gaseous NbO(NH2) (name: amidooxoniobium) was studied in PBE0-D3(BJ)//ωB97X-D3(BJ) (remark: not checked against measurements; a ground state's spin is unsure), where its adiabatic electron affinity equals 1.00 eV and its anion vertical detachment energy equals 1.21 eV.